pyrite-type ZnS2: theory against experiment

Band gap
- calculated, LDA: 1.21 eV
- calculated, GGA-PBE: 1.39 eV
- calculated, GGA-PBEsol: 1.30 eV
- calculated, WC: 1.30 eV
- calculated, HSE: 2.50 eV
- calculated, r²SCAN: 1.81 eV
- calculated, DD-r2SCANH with spin-orbit coupling: 2.68 eV
- calculated, QSGW with the vertex, on the r2SCAN structure: 2.93 eV
- calculated, revPBE: 1.42 eV
- calculated, vdW-DF3-opt2: 1.35 eV
- calculated, HLE17, on the r2SCAN structure: 2.30 eV
- calculated, PBE0: 3.20 eV
- calculated, revPBE+D3: 1.46 eV
- calculated, PW91: 1.45 eV
- measured: 2.7 eV

Lattice constant a
- calculated, SCAN: 5.937 Å
- calculated, r2SCAN+rVV10: 5.923 Å
- calculated, LDA: 5.828 Å
- calculated, GGA-PBE: 5.997 Å
- calculated, MS2: 5.926 Å
- calculated, GGA-PBEsol: 5.889 Å
- calculated, PBE0: 5.959 Å
- calculated, optB88-vdW: 5.995 Å
- calculated, HSEsol: 5.892 Å
- calculated, r²SCAN: 5.95 Å
- calculated, revTPSS: 5.943 Å
- calculated, OFR2: 5.911 Å
- calculated, HSE: 5.962 Å
- calculated, vdW-DF2: 6.19 Å
- measured: 5.954 Å (pyrite, synthesized under high pressure)